When an In atom (bonded to 6 O; 3.73 Å from the defect) at an O vacancy holding one H (charge +1; as H on metal; the missing O was bonded to 2 In and 2 Ga; nearest metals Ga at 1.9 Å, In at 2.2 Å, Ga at 2.6 Å, In at 2.8 Å and In at 3.5 Å) in a-InGaZnO4 cooled at a rate of 270 × 10¹² K/s is calculated with HSE06 on r2SCAN geometries (remark: such values missed their lab check, which had only other elements; a learned potential made the glass; the sign means little, as η is near 1), the quadrupole coupling C_Q of ¹¹⁵In is -260 MHz.